polar orthorhombic (Pca21) HfO2 with Ti on 12.5% of the cation sites, (001) film at 0% biaxial strain, one quasi-random Hf28Ti4O64 cell, uniform polarization reversal with the polar and spacer layers swapping roles by GGA-PBEsol (remark: the same calculation in r2SCAN+rVV10 missed its lab check; real films switch at far lower fields) => E_c,int from the path's maximum slope, forward direction 21.6 MV/cm, intrinsic coercive field for backward switching, from the steepest slope of the energy path 21.9 MV/cm